First-principles data

Compound, Symmetry, Functional, Result
ZrNbTlC, P-6m2, PBEsol, electrical resistivity of a square nanowire 8 nm wide at 300 K 58.7 uOhm cm
TlSe, R-3m, linear response in r²SCAN, electron-phonon coupling constant 0.45
InOCl2, C2/m, rev-vdW-DF2, theoretical density 3.01 g/cm3
RuSi2, Cmce, r2SCAN, ε(0) 34